Formula; Space group; System; Functional; Result
PtGe; P63/mmc; on the lattice of ZrGe; optB88-vdW; density of states within about 0.2 eV of the Fermi level 0.539 states/eV per atom
La2FeO4; I4/mmm; -; PBEsol+SOC; "density of states within about 0.2 eV of the Fermi level 0.325 states/eV per atom; largest spin moment on one atom 2.568 μB; largest orbital moment on one atom, in size 0.037 μB"
rhombohedral IrCu₄Al₂; R-3m; -; AM05; density of states within about 0.2 eV of the Fermi level 0.355 states/eV per atom
SrRhIrGe2; I-4m2; +1.5% biaxial strain in the (110) plane, other dimensions held; LAK; "density of states within about 0.2 eV of the Fermi level 0.255 states/eV per atom; energy relative to the unstrained cell 5.364 meV/atom; mean in-plane stress, positive in tension 2.900 GPa"
Co3Ni; I4/mmm; -; DFT (LDA); "density of states within about 0.2 eV of the Fermi level 1.114 states/eV per atom; spin polarisation near the Fermi level -67.99 %; largest spin moment on one atom 1.608 μB"
orthorhombic AsBi₃Se₂Te₄; Imm2; -; DFT (r2SCAN); density of states within about 0.2 eV of the Fermi level 0.536 states/eV per atom
Fe2YO; Imma; -0.5% uniaxial strain along [010]; DFT (r2SCAN); "density of states within about 0.2 eV of the Fermi level 0.629 states/eV per atom; spin polarisation near the Fermi level 23.10 %; largest spin moment on one atom 2.179 μB"
trigonal TiCo₂As₂; P-3m1; +0.5% uniaxial strain along [1-100]; DFT (LDA); density of states within about 0.2 eV of the Fermi level 0.871 states/eV per atom